According to HSE06, Cu2O [Cmcm] (remark: doubtful: it includes the strain energy of another functional's geometry) has a relative energy E$_{rel}$ (reference: Pn-3m structure) of 97.08 meV per atom.